compound & space group & system & method & remark & result \\
\hline
Ti2PSe2 & R-3m & - & rVV10 & without LO-TO splitting & highest Γ-point phonon frequency 374 cm^-1 \\
Heusler MnCo2Sn & - & antimony replacing manganese (Sb_Mn), 1 in 8 & r²SCAN & - & near-Fermi-level density of states (DOS, window half-width ≈ 0.4 eV) 0.438 states/eV per atom; spin polarisation in the vicinity of the Fermi level 8.86 %; M_tot per cell 39.17 Bohr magnetons; largest atomic spin magnetic moment 3.575 Bohr magnetons \\
Nb2TiSiC4 & P3m1 & vanadium replacing niobium (site 2 of 2), 1 in 8 & GGA-PBEsol & - & ΔE_sub 0.07 eV \\
GdTe3 & Cmcm & freestanding sheet, 1 layer & rVV10+SOC & doubtful & near-Fermi-level density of states (DOS, window half-width ≈ 0.2 eV) 0.441 states/eV per atom \\
ScO & R-3m & - & MACE-MPA-0+D3(BJ) (machine-learned potential) & - & cell volume per atom 14.4 Å3/atom \\
Mg3Y3Cu2Ga & P-62m & (10-10) surface, 6.4 Å film & HISS & - & E_vac − E_F 3.06 eV \\
NbW3S6Se2 & P3m1 & neutral niobium vacancy defect (v_Nb), 48-atom cell & rVV10 & - & near-Fermi-level density of states (DOS, window half-width ≈ 0.4 eV) 0.165 states/eV per atom \\
TiIrPt & P6_3/mmc & - & HSE & - & near-Fermi-level density of states (DOS, window half-width ≈ 0.2 eV) 0.454 states/eV per atom \\